- GaPSSe3 in P1, no. 1: DFT (PBEsol) hole effective mass (harmonic mean over directions) 0.594 mₑ, G_Hill 14.71 GPa, Young's modulus (Voigt–Reuss–Hill average) 36.03 GPa, ν (Hill average) 0.225, polycrystalline longitudinal sound velocity 3.156 km s⁻¹
- Bi3ScSe3Te3 in R3m, no. 160: r2SCAN+rVV10 hole effective mass (harmonic mean over directions) 0.871 mₑ
- Cs3Cu3As2 in R-3m, no. 166: DFT (LDA) hole effective mass (harmonic mean over directions) 0.927 mₑ
- Rb2ZnGeS4 in I-42m, no. 121: optB86b-vdW hole effective mass (harmonic mean over directions) 0.785 mₑ
- Mg2Zn4Se5Te in P3m1, no. 156: vdW-DF hole effective mass (harmonic mean over directions) 0.341 mₑ
- InBiSb2O6 in Pc, no. 7: DFT (r2SCAN) (remark: doubtful) hole effective mass (harmonic mean over directions) 3.061 mₑ
- K2CaGeO4 in I-4, no. 82: DFT (PBEsol) (remark: doubtful) hole effective mass (harmonic mean over directions) 4.333 mₑ
- GaAl2BN4 in I-42m: DFT (r2SCAN) hole effective mass (harmonic mean over directions) 0.613 mₑ
- Mg2HgZn2Te5 in R3m, no. 160: WC hole effective mass (harmonic mean over directions) 0.180 mₑ
- lead metatantalate (PbTa2O6) in C2/m, no. 12: LDA+U (remark: doubtful) hole effective mass (harmonic mean over directions) 0.701 mₑ
- In4AlP5 in I-4m2, no. 119: DFT (r2SCAN) hole effective mass (harmonic mean over directions) 0.221 mₑ
- ScSbO4 in Cmmm, no. 65: LMBJ hole effective mass (harmonic mean over directions) 2.215 mₑ
- LiZnBiF6 in P3, no. 143: r2SCAN+D3(BJ)+SOC hole effective mass (harmonic mean over directions) 2.673 mₑ
- silver hexafluoroantimonate(V) (AgSbF6) in R-3, no. 148: TASK (remark: doubtful) hole effective mass (harmonic mean over directions) 5.784 mₑ
- Ba2HgO2Br2 in C2/m, no. 12: DFT (PBEsol) (remark: doubtful) hole effective mass (harmonic mean over directions) 2.728 mₑ
- Hf2CN4 in P-3m1, no. 164: M11-L hole effective mass (harmonic mean over directions) 1.308 mₑ
- RbLaSSe in R3m, no. 160: DFT (r2SCAN) hole effective mass (harmonic mean over directions) 0.795 mₑ
- Zn5Tl2S8 in I-4m2, no. 119: DFT (PBEsol) hole effective mass (harmonic mean over directions) 0.387 mₑ, G_Hill 25.43 GPa, Young's modulus (Voigt–Reuss–Hill average) 66.15 GPa, C11 97.76 GPa, C12 23.29 GPa
- Ca3GeO5 in P-43m, no. 215: DFT (PBEsol) hole effective mass (harmonic mean over directions) 2.021 mₑ, G_Hill 31.59 GPa, Young's modulus (Voigt–Reuss–Hill average) 85.98 GPa, C11 126.7 GPa, C12 91.13 GPa
- ZnAlPSe in R3m, no. 160: DFT (PBEsol) hole effective mass (harmonic mean over directions) 0.296 mₑ, G_Hill 37.37 GPa, Young's modulus (Voigt–Reuss–Hill average) 96.27 GPa, C11 133.4 GPa, C12 50.79 GPa
- Al2TeSe in R3m, no. 160: r2SCAN+D3(BJ) hole effective mass (harmonic mean over directions) 0.434 mₑ
- HgBe4SSe4 in R3m, no. 160: DFT (PBEsol) hole effective mass (harmonic mean over directions) 0.421 mₑ
- Ba2La2O2S3 in C2/m, no. 12: MGGAC (remark: doubtful) hole effective mass (harmonic mean over directions) 2.574 mₑ
- CdInAsS in R3m, no. 160: TASK hole effective mass (harmonic mean over directions) 0.186 mₑ